crystal; system; functional; remark; result
α-cristobalite SiO2(101) with 4.9 single silanols per nm², after adsorbing 2.5 HF per nm²; 1.63 nm² cell; r²SCAN+rVV10; from a provisional projection; "mean F-Si ICOHP (added F bonded to 1 Si) -8.95 eV; mean F-Si bond order ICOBI (added F bonded to 1 Si) 0.65"
amorphous InGaZnO4 of low density (5.24 g/cm³); "H atom (neighbours Zn at 1.74 Å (which has 4 O), In at 1.86 Å (4 O); nearest O at 2.71 and 2.72 Å) at an O vacancy holding one H (charge +1; as H on metal; the missing O was bonded to 1 In and 2 Zn; nearest metals Zn at 1.8 Å, In at 2.2 Å, Zn at 2.9 Å, Ga at 3.1 Å and Ga at 3.2 Å)"; HSE06 on r²SCAN geometries; "such values missed their lab check, which had only other elements; a learned potential made the glass"; "quadrupole coupling C_Q of ²H 0.053 MHz; field-gradient asymmetry η 0.46"
isolated slab with 6 metal-atom layers built from bulk ferroelectric Pca21 HfO2 in the (101) orientation; polar along c, both faces bare; r²SCAN on r²SCAN+rVV10 geometries; not checked against measurements; energy of the crystal that it was cut from relative to the bulk monoclinic (P21/c) phase 61.7 meV per cation
diamond cubic Si; interstitial Ta atom, charge +2, spin 3/2, about Td symmetry, nucleus: Si with 4 Si at 2.35 to 2.36 Å, 6.1 Å from the atom with the most spin, mean of 24 alike; PBEsol on HSE06 geometries; "sensitive to the k-mesh; the isotropic part lacks core polarization"; "isotropic ²⁹Si hyperfine coupling a -1.44 MHz; axial ²⁹Si hyperfine coupling b (A∥ = a + 2b) -0.38 MHz"
C2H4(ads) → CH2CH(ads) + H(ads) on the Mo(321) surface; -; harmonic transition-state theory on RPBE//rev-vdW-DF2; -; "log10 of the forward rate constant in s⁻¹ (200 °C) 8.2; log10 of the forward rate constant in s⁻¹ (300 °C) 9.2; log10 of the forward rate constant in s⁻¹ (400 °C) 9.8; log10 of the backward rate constant in s⁻¹ (300 °C, per site at unit coverages) 3.6; log10 of the reaction probability per collision from the gas (300 °C) -0.9"
elementary step BH3(ad) → BH2(ad) + H(ad) on acac-modified Ru(0001) (ligand density 2.5 nm⁻²); 1.59 nm² cell, acac: acetylacetonate; optB88-vdW//rev-vdW-DF2; "the same calculation in rev-vdW-DF2 missed its lab check on clean surfaces' barriers; any barrier to entering the layer is left out; the top lies below the separated reactants or products"; energy of the transition state relative to the gas-phase reactant -2.47 eV